Calculations on the (110) surface plane of B2 RhIn with r²SCAN+rVV10 yield a surface energy σ of 1.47 J/m².